Ti3MnFe4Co4AlSi3 in Fm-3m by r2SCAN → atomic volume 11.4 A^3/atom
monoclinic V₂SiSe₅ in C2/m, No. 12 by r²SCAN+rVV10 → D_calc 4.97 g cm⁻³, ΔE vs. competing phases 61 meV per atom, atomisation energy per atom 4.28 eV/atom, Fermi-level density of states 0.13 per eV per atom
monoclinic BaRhF₅ in P2₁/c, No. 14, spin polarisation off by r2SCAN → D_calc 5.57 g cm⁻³, atomisation energy per atom 4.59 eV/atom
FeTaO4 in P2/c by r²SCAN+U+rVV10 → bulk modulus B 84 GPa
monoclinic MnFeVF₆ in C2, No. 5 by r²SCAN+U → magnetic moment 0.67 μB per atom
triclinic Y₂AgCuO₄ in P1̄, No. 2 by r2SCAN → atomic volume 15.1 A^3/atom
monoclinic Ag₂AlO(BO₃) in P2₁/c, No. 14 by r2SCAN → E_form -1.85 eV/atom
monoclinic Ta₅Ge in P2₁/m, No. 11 by r2SCAN → magnetic moment 0.00 μB per atom
Ru2P2Se in P63/mmc by the learned potential PET-MAD, at its own relaxed structure and not DFT's → mean atomic volume of the MLFF-optimized structure 16.01 A^3/atom, formation energy from a machine learning potential at its own optimized geometries -0.418 eV/atom, MLIP energy above competing phases (MLIP-relaxed structures) 235 meV per atom
triclinic HgAs₂S₄ in P1, No. 1 by the RPA on a reaction (on r²SCAN's orbitals) → RPA energy released on O₂ uptake 4.04 eV per molecule
orthorhombic Zr₅Al₃C₂ in Pmmn, No. 59 by r2SCAN → atomic volume 17.3 A^3/atom
Mg5Nb3O12 in R3c, double counting: following, bands: r2scan, kelvin: 600 by r²SCAN+DMFT at 600 K, paramagnetic → Eg (DMFT, paramagnetic) 0.0 eV, DMFT quasiparticle mass enhancement m*/mb 1.35, DMFT Sommerfeld coefficient per mole of formula units 29.8 mJ/(mol K²), largest dynamically screened local magnetic moment along a single axis in the paramagnetic phase (DMFT) 0.27 Bohr magnetons, largest equal-time local moment along one axis in DMFT 1.38 Bohr magnetons
Sc4V2O9 in P-3c1 by HSE06 → atomic volume 11.1 A^3/atom
trigonal tantalum dioxyfluoride (TaO₂F) in P3₁21, No. 152 by r2SCAN → D_calc 6.44 g cm⁻³, ΔE vs. competing phases -41 meV per atom, atomisation energy per atom 6.91 eV/atom
SbAsS3 in P21/c by r2SCAN → magnetic moment 0.00 μB per atom
triclinic Na₂AgCr₂O₈ in P1̄, No. 2 by r²SCAN+U → bulk modulus B 37 GPa
tetragonal RaAg₂F₈ in I4̄, No. 82 by r2SCAN → D_calc 5.49 g cm⁻³, ΔE vs. competing phases -67 meV per atom, atomisation energy per atom 3.32 eV/atom
monoclinic Sr₃YGaN₄ in P2₁/m, No. 11, spin polarisation off by r2SCAN → atomic volume 18.2 A^3/atom
V2Si3C3H2S4 in P3m1 by r2SCAN (remark: the magnetic order is undecided) → magnetic moment 0.00 μB per atom
monoclinic CaAg₂HfO₄ in C2/m, No. 12 by r2SCAN → magnetic moment 0.00 μB per atom
Mo4SeF16 in P-1 by r²SCAN+U+rVV10 → E_form -2.55 eV/atom
monoclinic vanadium pentoxide (V₂O₅) in P2₁/m, No. 11, spin polarisation off by r²SCAN+U+rVV10 → theoretical bandgap 2.18 eV [observed: V2O5 (Pmmn): band gap 2.1 eV]
orthorhombic Th₄NiBC₂ in Amm2, No. 38 by r2SCAN → shear modulus μ 47 GPa, modulus of elasticity 122 GPa
orthorhombic MnPoO₃ in Pnma, No. 62 by r²SCAN+U → μ_0M of the weak FM component 25.0 mT